First-principles data

According to HSE06, orthorhombic Ga₃P₂As [Immm, no. 71] has a theoretical band gap of 0.00 eV.
At the PBEsol level, MoVGaC [P-3m1] shows an elastic constant C33 of 329.6 GPa, an elastic constant C44 of 152.0 GPa, a Poisson's ratio (Hill average) of 0.253, a longitudinal speed of sound in a polycrystal of 6.717 km/s, a transverse speed of sound in a polycrystal of 3.862 km/s and an elastic Debye temperature of 553.8 K.
According to HSE06, orthorhombic Ag₇Cd [Fmmm, no. 69] has a theoretical band gap of 0.00 eV.
According to r2SCAN, trigonal Zn₄S₂SeTe [P3m1, no. 156] (-2% uniaxial strain along [0001]) has a volume of 22.3 Å³/atom.
According to r2SCAN, La3Au2Ga2 [C2/m] has a density of 8.398 g/cm³, a mean distance to the nearest neighbour of 2.877 Å, a lattice constant a of 11.24 Å, a lattice constant b of 4.631 Å, a lattice constant c of 7.605 Å and a β of the conventional cell of 108.3 °.
At the PBE0 level, orthorhombic Zn₂Cd₂S₂SeTe [Ama2, no. 40] shows an onset of strong absorption (10 per μm) of 3.803 eV, a reflectance at 589 nm of 18.49 %, a refractive index at 589 nm of 2.509, an extinction coefficient at 589 nm of 0.022, a refractive index at 193 nm of 2.964 and an extinction coefficient at 193 nm of 1.653.
According to HSE06, hexagonal Ta₆FeP₂ [P6̄2m, no. 189] has a lowest optical phonon at the zone centre (negative if imaginary) of 56.51 cm⁻¹.
At the PET-OMat-S (machine-learned potential) level, orthorhombic VNiSi [Pnma, no. 62] (-3% biaxial strain in the (010) plane, other dimensions held) shows an energy relative to the unstrained cell of 33.20 meV/atom and a mean in-plane stress, positive in tension of -15.55 GPa.